Calculated properties

## amorphous SiO2 with 4.1 OH groups/nm², C atom (in C5H15N2Si; bonded to 3 H and Si) of the adsorbed product of the step O-H* + SiMe2(NMe2)2 → O-SiMe(NMe2)2* + CH4, coverage 0.69 × 10¹⁴ cm⁻²
r2SCAN ΔSCF on r2SCAN+rVV10 geometries results
remark: not checked against measurements; one small patch, and a learned potential made the glass; the surface is metastable, as it has a lower form; the product may have lower forms
ΔEb(C 1s) vs. C bound to 3 H and one Si in gaseous (CH3)2Si[N(CH3)2]2: 0.45 eV
initial-state component of the C 1s chemical shift with respect to C with one Si and 3 H neighbours in bis(dimethylamino)dimethylsilane vapour: 0.90 eV
final-state screening contribution to the C 1s core-level shift vs C bound to 3 H and one Si in gaseous bis(dimethylamino)dimethylsilane: -0.45 eV